r²SCAN run on Y5AuSe4 [I4/m] finished: modulus of rigidity (G) = 43 GPa, elastic modulus (E) = 109 GPa
r²SCAN run on NaNd(SO4)2 [P-1], (001) facet, on: anion finished: H adsorption energy at an anion site = 2.72 eV